Calculated properties

Calculations on rhombohedral BaIrSiSr (R3m, #160) with r2SCAN+rVV10 yield a nearest-neighbour Ir–Si distance of 2.41 angstrom, a nearest-neighbour Sr–Si distance of 3.21 angstrom and a nearest-neighbour Ba–Ir distance of 3.31 angstrom. With r2SCAN+SOC, we obtain for trigonal AgF6YZn (P-31c, #163) a r2SCAN+SOC band gap of 2.94 eV. Calculations on monoclinic C11H18INO6 (P2_1, #4) with r2SCAN+rVV10 yield a nearest-neighbour H–O distance of 1.00 angstrom, a nearest-neighbour H–N distance of 1.02 angstrom, a nearest-neighbour C–H distance of 1.09 angstrom, a nearest-neighbour C–O distance of 1.21 angstrom and a nearest-neighbour C–I distance of 2.16 angstrom. With r²SCAN, we obtain for trigonal Al3Co4Ti2 (P-3m1, #164) a Vzz(Ti) of 1.17 ×10²¹ V/m², an asymmetry parameter of the electric field gradient at Ti of 0.00, a Ti quadrupolar coupling constant CQ (absolute value) of 7.01 MHz and a highest zero-field quadrupole resonance frequency of the Ti nuclei of 1.50 MHz. With r2SCAN+rVV10, we obtain for monoclinic C16H19NO2 (C2, #5) a calculated energy band gap of 4.28 eV. Calculations on orthorhombic CaIrSi (Pnma, #62) with r²SCAN yield a total DOS at the Fermi energy calculated with SOC of 0.41 per eV per atom and an E_coh (SOC) of 5.21 eV/atom. With r2SCAN+rVV10, we obtain for monoclinic C8H12O2S (P2_1, #4) a mean atoms-in-molecules (AIM) charge on C of -0.06 e, a mean atoms-in-molecules (AIM) charge on H of 0.05 e, a mean atoms-in-molecules (AIM) charge on O of -1.39 e and a mean atoms-in-molecules (AIM) charge on S of 2.64 e. Calculations on orthorhombic TaTi3Zn2 (Pmmm, #47) with r²SCAN yield a shear elastic modulus of 52.9 GPa, an elastic modulus (E) of 139 GPa, a transverse contraction ratio of 0.31, a density of 7.80 g/cm3, a bulk modulus of 124 GPa and a universal anisotropy index (5G_V/GR + KV/KR − 6) of 3.0. With HSE06, we obtain for RbMnPO4 (P21) a calculated energy band gap of 4.54 eV. Calculations on orthorhombic Rb2Te3 (Pnma, #62) with r2SCAN+rVV10 shifted to the HSE06 gap yield an index of refraction along a at a wavelength of 589 nm of 5.55, a refractive index at 589 nm for light polarized along b of 2.08 and a RI at 589 nm (along c) of 4.28. With r²SCAN, we obtain for Ta2WMo2Si3 (Ibam) an average QTAIM atomic volume of Ta of 14.1 Å3, an average QTAIM atomic volume of W of 15.7 Å3, an average QTAIM atomic volume of Mo of 15.1 Å3 and an average QTAIM atomic volume of Si of 15.0 Å3. With r²SCAN, we obtain for orthorhombic HfRh3Sc2 (Cmmm, #65) a DOS at the Fermi level of 0.70 per eV per atom. Calculations on monoclinic MgO8V4 (Pm, #6) with r2SCAN+U shifted to the HSE06 gap yield a calculated offset of the absorption onset above the band gap of 0.29 eV, a direct absorption edge (α = 10 μm⁻¹) of 1.87 eV, a 589 nm absorption coefficient due to k-conserving transitions of 11 per μm and an ideal solar cell efficiency for a 0.5 μm thick absorber with direct absorption only of 22.2 %. Calculations on monoclinic O16P4Sb3Sn (Pm, #6) with r²SCAN yield a density of 4.32 g/cm3. With r2SCAN+rVV10, we obtain for triclinic C10H11FeN4O3S (P-1, #2) an energy offset ΔE to the next same-spin valence band of 0.01 eV. With r²SCAN, we obtain for orthorhombic AlAuCa (Pnma, #62) a wavelength of the reflectance dip of 530 nm and a reflectance at the dip of 51 %. With r2SCAN+rVV10, we obtain for tetragonal Ba2Ge2OSc2 (I4/mmm, #139) a Sc quadrupolar coupling constant CQ (absolute value) of 8.02 MHz, a highest zero-field quadrupole resonance frequency of the Sc nuclei of 1.63 MHz, a Vzz(Ge) of 0.48 ×10²¹ V/m², an asymmetry parameter of the electric field gradient at Ge of 0.00, a Ge quadrupolar coupling constant CQ (absolute value) of 2.28 MHz and a highest zero-field quadrupole resonance frequency of the Ge nuclei of 0.381 MHz. With r2SCAN+U+rVV10, we obtain for rhombohedral I8K3MnNa3 (R-3m, #166) a mean atoms-in-molecules (AIM) charge on K of 0.82 e, a mean atoms-in-molecules (AIM) charge on Na of 0.87 e, a mean atoms-in-molecules (AIM) charge on Mn of 1.24 e and a mean atoms-in-molecules (AIM) charge on I of -0.79 e. With GW (G0W0@r2SCAN), we obtain for Sr2HfO4 (P42/ncm) a calculated minimum vertical gap between the valence and conduction bands of 6.26 eV, a quasiparticle weight at the valence band maximum of 0.77, a Z factor at the conduction band edge of 0.84, a calculated Eg^SOC of 6.19 eV and a calculated direct gap Eg,dir with spin-orbit coupling included of 6.22 eV. With r²SCAN, we obtain for Zr4NiCu (I422) a Vzz(Zr) of -7.33 ×10²¹ V/m², an asymmetry parameter of the electric field gradient at Zr of 0.27, a Zr quadrupolar coupling constant CQ (absolute value) of 31.2 MHz, a highest zero-field quadrupole resonance frequency of the Zr nuclei of 9.22 MHz, a Vzz(Ni) of 0.30 ×10²¹ V/m² and an asymmetry parameter of the electric field gradient at Ni of 0.00. Calculations on tetragonal Au5MnSb (P4/mmm, #123) with r2SCAN+SOC yield a MAE/V of 0.83 MJ/m³ and a magnetocrystalline energy of 0.71 meV per magnetic atom. With r2SCAN+rVV10, we obtain for monoclinic C8H5NO3 (P2_1/c, #14) a cell volume per atom of 10.0 Å^3/atom. With r²SCAN, we obtain for tetragonal BiO8P2Y (I-4m2, #119) a calculated direct gap Eg,dir with spin-orbit coupling included of 4.25 eV. Calculations on orthorhombic AlB2CrFe (Amm2, #38) with r²SCAN yield a ratio of absorption cross-section to particle volume for a small sphere suspended in water at wavelengths of 400 to 700 nm of 12 μm²/μm³ and a ratio of absorption cross-section to particle volume for a small sphere suspended in water at wavelengths of 700 to 1350 nm of 3.6 μm²/μm³. Calculations on rhombohedral GaLaNi2 (R-3m, #166) with r²SCAN yield a ratio of absorption cross-section to particle volume for a small sphere suspended in water at wavelengths of 400 to 700 nm of 19 μm²/μm³ and a ratio of absorption cross-section to particle volume for a small sphere suspended in water at wavelengths of 700 to 1350 nm of 5.6 μm²/μm³. With r²SCAN, we obtain for orthorhombic IrMn3 (Pmmn, #59) a ratio of absorption cross-section to particle volume for a small sphere suspended in water at wavelengths of 400 to 700 nm of 12 μm²/μm³ and a ratio of absorption cross-section to particle volume for a small sphere suspended in water at wavelengths of 700 to 1350 nm of 4.6 μm²/μm³. Calculations on Li2VO2F (C2/m) with r2SCAN+U yield a Vzz(F) of -0.64 ×10²¹ V/m² and an asymmetry parameter of the electric field gradient at F of 0.20. Calculations on 6H perovskite Ba3NaO9Os2 with r²SCAN yield a total DOS at the Fermi energy calculated with SOC of 0.38 per eV per atom. With r²SCAN, we obtain for CoNi2Pt4Cu (P4mm) an on-site magnetic moment m_Co of 2.23 μ_B and an on-site magnetic moment m_Cu of 0.05 μ_B. With r2SCAN+SOC, we obtain for tetragonal AgK5O2S (P4/mmm, #123) an energy separation of the spin-split valence bands of 0.00 meV, a valence-band spin-splitting coefficient α of 0.00 eV Å, a conduction-electron spin splitting of 0.00 meV and a spin-splitting coefficient αCB of 0.00 eV Å. Calculations on orthorhombic Ir3Si2Sr (Imma, #74) with r²SCAN yield a ratio of absorption cross-section to particle volume for a small sphere suspended in water at wavelengths of 400 to 700 nm of 19 μm²/μm³ and a ratio of absorption cross-section to particle volume for a small sphere suspended in water at wavelengths of 700 to 1350 nm of 5.1 μm²/μm³. With HSE06, we obtain for Ca2Sc2Ge2O (I4/mmm) a calculated energy band gap of 0.00 eV.